Simulation summary

| Crystal | Symmetry | System | Method | Theoretical Eg [eV] | observed |
|---|---|---|---|---|---|
| ordered InP0.25As0.75 | Cm, No. 8 | - | DFT-HSE06 | 0.63 | - |
| ordered MgSe0.8Te0.2 | I-4m2, No. 119 | - | PBEsol0 | 3.31 | - |
| corundum-type In2O3 | R-3c | - | WC | 0.84 | band gap = 3.0 eV (corundum type, approximate) |
| B3As2Sb | P3m1 | -2.4% uniaxial strain along [0001] | HSE06@PBE | 1.35 | - |
| Ti2WNbO8 | Pm, No. 6 | - | AM05 | 0.00 | - |
| ordered Hf1.5Zr0.5N | Amm2, No. 38 | ε_biax = -1% in the (001) plane | DFT-PBE | 0.00 | - |
| ordered In0.2Ga0.8P | Imm2, No. 44 | [100] axis strained by +4.5%, remaining dimensions unchanged | PBE0@PBE | 2.14 | - |
| ordered Nb0.5Ta0.5N | P-6m2, No. 187 | P-6m2 ordered phase, 25% dissimilar pairs | DFT (LDA) | 0.00 | - |